Crystal & System & Theory & Remark & ¹⁷O C_Q [MHz] \\
\hline
a-InGaZnO$_4$ (cooling rate 270 K/ps) & O atom (bonded to 2 In and 2 Zn; 3.61 Å from the defect) at an O vacancy (charge +2; the missing O was bonded to 1 In, 1 Ga and 1 Zn; nearest metals In at 2.6 Å, Zn at 2.7 Å, Zn at 2.8 Å, Ga at 2.9 Å and In at 3.1 Å) & HSE06 on r2SCAN geometries & such values missed their lab check; a learned potential made the glass; includes a lasting rearrangement of the glass & 2.86 \\